DFT results

We ran r2SCAN meta-GGA on Ti5CuSb3 [P6_3/mcm] (face: (0 0 1)) and found that its relative area of the {0001} form in the equilibrium morphology is 4 %. When PdAg15 [P-6m2] is calculated with r2SCAN+rVV10, the relative area of the {0001} form in the equilibrium morphology is 17 %.